First-principles data

We ran PBEsol + defect scattering theory on MoSi2 (space group I4/mmm) (remark: not checked against measurements; this defect holds the excess only below a site fraction of about 3e-09 at 400 °C; only the initial slope, as a whole at.% may add far less; may not be converged with the cell's size) and found that its vacancy resistivity per at.% of Mo in excess of stoichiometry, dilute limit, for vacant Si sites is 522 micro-ohm cm.